DFT results

compound  space group  system  theory  remark  result
indium zinc oxide (amorphous, 1 In per 2 Zn)  -  O atom (bonded to 2 In and 2 Zn; to 1 In and 3 Zn without the defect; 2.27 Å from the defect) at an O vacancy (charge +2; the missing O was bonded to 4 In; nearest metals In at 2.1 Å, In at 2.2 Å, In at 2.4 Å, In at 2.8 Å and Zn at 3.0 Å)  HSE06 on r2SCAN geometries  such values missed their lab check; a learned potential made the glass; includes a lasting rearrangement of the glass  ¹⁷O quadrupole coupling constant (C_Q) 3.23 MHz
the Ni adatom on Ni/Si-terminated fluorite NiSi2(110)  -  ideal cut  DFT (r2SCAN)  this method missed its lab check on pure metals' adatoms; which defect holds an off-stoichiometry is unsure; this ideal face wouldn't be stable in equilibrium  activation energy for diffusion along [1̄10] (formation + migration), stoichiometric crystal at 300 °C 2.77 eV
Ir  #225  Pt_{Ir}  r2SCAN + defect scattering theory  spin-orbit coupling would change it  dilute-limit defect resistivity per at.% 0.685 μΩ cm per at.%
unsupported (011) nanosheet comprising 8 cationic layers of orthorhombic Pca21-ZrO₂  -  polar axis c, with 3 H2O taken up on each face and 1 × (H⁺ taken off on the positive face and H⁺ added on the negative face) per 38 Å² cell  r2SCAN+rVV10  not checked against measurements  cation Bader charge averaged over cation layer 1 (layer 1 at the positive polar face) 2.68 e; cation Bader charge averaged over cation layer 2 (layer 1 at the positive polar face) 2.69 e; cation Bader charge averaged over cation layer 3 (layer 1 at the positive polar face) 2.68 e; cation Bader charge averaged over cation layer 4 (layer 1 at the positive polar face) 2.68 e; cation Bader charge averaged over cation layer 5 (layer 1 at the positive polar face) 2.68 e; cation Bader charge averaged over cation layer 6 (layer 1 at the positive polar face) 2.68 e
Ta_4 cluster on the clean m-HfO₂(1̄11) surface  -  lowest form found, unreacted with the surface  DFT-PBEsol  the same calculation in r2SCAN+rVV10 missed its lab check; rests on an intact structure that is metastable against reacting with the surface  cluster binding energy per atom vs. separated adatoms on the surface (positive = bound) 2.41 eV; energy cost of splitting off one atom as an isolated adatom 2.97 eV; splitting energy into 2-atom + 2-atom adsorbed clusters 4.23 eV
the aqueous cleavage of the Y-O bond of Y(OH)2(H2O)-OSi(OH)3 (a cluster model of a silicate of Y) by HF  -  3 further explicit waters, etchant at 1 mol/L, an alternative to the lowest path found, a path on which the metal first binds the new group  r2SCAN-D4/SMD//B3LYP-D4  this method missed its lab check; the metal has fewer neighbors than in many solids, so may react far more easily than its film; the metal may hold too few waters; ωB97M-V's barriers on metals are below measured ones; forms with a further bridge, which can be much lower, were left out  Gibbs free energy barrier at 25 °C (largest rise from the reactants or any preceding minimum) 45.7 kJ/mol
amorphous Al₂O₃ surface with an OH density of 7.2 nm⁻²  -  reaction O-H* + SiCl4 → O-SiCl3* + HCl, 1.11 nm² cell  r2SCAN+rVV10  this method missed its lab check on barriers; a higher saddle may lie on the way; includes a surface proton's move; one patch of a glass that a learned potential made; other bonds change too; the slab has a lower form  activation energy Ea referenced to the adsorbed state 0.20 eV
MoO₂Cl₂ on the (110) surface of molybdenum precovered with 7.1 CH₃ species per nm²  -  1.12 nm² cell  rev-vdW-DF2  this method missed its lab check on clean surfaces; it may split as it lands  change in adsorbate binding energy from the clean surface (positive = weakened, negative = strengthened) 2.19 eV
third activated complex of the reaction in which an aqueous HF₂⁻ ion breaks the silicon–oxygen bond of the SiO₂ model compound Si(OSiH₃)₂(OH)-OSiH₃  -  3 further explicit waters, etchant at 1 mol/L, associative path; at this point: Si-O breaks  ωB97M-V/SMD//B3LYP-D4  -  Si–O(leaving group) Wiberg bond index 0.23; IAO net charge q(Si) of the central atom 1.94 e; leaving-oxygen IAO charge -0.88 e
RhAl  #221  oxygen atoms inserted at random interstitial positions, 11.8 per 100 lattice sites  DFT-PBEsol  not fully relaxed  theoretical density 7.71 g cm⁻³; ΔV/V0 vs. the defect-free crystal with equal site count (uncertainty ≥ 0.5 percentage points) 9.7 %
In₂O₃ with an amorphous structure  -  O atom (of a hydroxyl; neighbours In at 2.23 Å (which has 6 O), In at 2.28 Å (6 O), In at 2.38 Å (6 O), In at 2.58 Å (6 O); H at 0.970 Å; 0.97 Å from the defect) at interstitial H (charge +1; as a hydroxyl; nearest metals In at 2.5 Å, In at 2.5 Å, In at 2.6 Å, In at 2.7 Å and In at 2.8 Å)  DFT (r2SCAN)  such values missed their lab check; a learned potential made the glass  ¹⁷O quadrupole coupling constant (C_Q) -4.82 MHz; asymmetry parameter of the nuclear quadrupole interaction 0.09
a-InGaZnO₄ cooled at a rate of 3 × 10¹² K/s  -  In atom (neighbours O at 2.07, 2.10, 2.11, 2.14 and 2.23 Å; nearest metal Ga at 2.93 Å; 2.28 Å from the defect) at an O vacancy (charge +1; the missing O was bonded to 3 In; nearest metals In at 2.1 Å, In at 2.2 Å, In at 2.3 Å, Zn at 2.9 Å and Ga at 3.4 Å)  LAK on r2SCAN geometries  a learned potential made the glass; this form is never the stable one in HSE06  local s spin magnetization inside the PAW sphere 0.006 electrons; l = 1 projected spin population in the atom's PAW augmentation sphere 0.008 electrons; d-projected spin population within the atomic PAW sphere 0.006 electrons
InAs (F-43m) with 6.25% of the As atoms replaced by S (1.1×10²¹ cm⁻³)  -  periodic array of neutral dopants, at the undoped r2SCAN+rVV10 lattice, no spin-orbit coupling  HSE06 on r2SCAN geometries  not checked against measurements  ΔE_VBM (doped minus undoped, host cores aligned) -0.134 eV; spectral weight retained by the valence band edge 95 %; percentage contribution of sulfur to the valence band maximum (VBM) 2.2 %; energy shift of the bottom of the conduction band on doping, with the cores of the host atoms lined up -0.219 eV; spectral weight PKm(k) of the conduction band edge state 98 %; fraction of the conduction band edge state on sulfur 2.8 %
W(110)/Ta₂N/W(110) heterostructure with bcc W and a melt-and-quench Ta₂N layer of about 10 Å  -  the lowest in energy of 3 small samples, listed from the bottom up, close-packed rows parallel  LAK + Landauer transport  the same calculation in r2SCAN missed its lab check on sharp joins of pure metals; a learned potential made the glass; the film is partly ordered  Sharvin-corrected specific resistance 4.36 fΩ m²; average electron reflection coefficient 75.3 %; Landauer conductance per unit cross-sectional area 0.1729 ×10¹⁵ S/m²
the reaction Ta(NH3)I3* → Ta(NH2)(HI)I2* on N-terminated ε-TaN(10-11)  -  -  rev-vdW-DF2  this method puts whole depositions too far uphill  ΔE of reaction with adsorbates at infinite separation 1.41 eV
dissociative (e,2e) reaction of gas-phase C₂H₅I leading to neutral CH₂ICH₂ and the H⁺ ion  -  parent molecule: iodoethane  PBE0-D3(BJ)//ωB97X-D3(BJ)  -  thermodynamic threshold energy at 0 K 17.55 eV